With PBEsol, we obtain for diffusion of the pair of substitutional Al and a vacancy on Si sites along the (103)[010] symmetric tilt grain boundary in C11b WSi2 (remark: not checked against measurements) a segregation energy from the same defect in bulk WSi2 (negative if bound) of -1.36 eV.